DFT results

According to DFT-r2SCAN, an In atom (bonded to 5 O; 2.78 Å from the defect) at interstitial H (charge +1; as a hydroxyl; nearest metals Zn at 2.4 Å, Zn at 2.5 Å, In at 2.6 Å, In at 2.8 Å and Ga at 3.3 Å) in amorphous InGaZnO4 (cooled at 3 K/ps) (remark: such values missed their lab check, which had only other elements; a learned potential made the glass) has a quadrupole coupling constant C_Q of ¹¹⁵In of 318 MHz and an EFG asymmetry parameter η of 0.45.